Calculated properties

Calculations on zinc-blende gallium antimonide (under biaxial strain of +1.5% in the (110) plane) with MGGAC yield a computed min. direct gap of 1.244 eV. Experimentally, unstrained GaSb (zinc blende, F-43m) has a band gap of 0.73 eV (300 K, direct).
With rev-vdW-DF2, we obtain for ordered Ba0.25Sr0.75Te (space group P4/mmm) a computed min. direct gap of 1.574 eV.
With HSE06 hybrid DFT, we obtain for KLiCdTe2 (space group P3m1) a computed min. direct gap of 1.746 eV.
With M06-SX, we obtain for NaSr2LaSe4 (space group P2/m) a computed min. direct gap of 2.473 eV.
With HSE06 hybrid DFT, we obtain for CdHgSTe (space group Pmm2) (under biaxial strain of +1.6% in the (001) plane) a computed min. direct gap of 0.356 eV.
Calculations on CsRbTe (space group P4/nmm) (under biaxial strain of -3% in the (001) plane) with DFT (PBEsol) yield a computed min. direct gap of 1.911 eV.
With optB88-vdW, we obtain for xenotime-type lutetium phosphate (at a pressure of 16 GPa) a computed min. direct gap of 6.679 eV. Measurements on LuPO4 (I41/amd) at ambient pressure find a band gap of 8.3 eV.
With optPBE-vdW, we obtain for Ba4Ge3O10 (space group I4/mmm) a computed min. direct gap of 0.516 eV.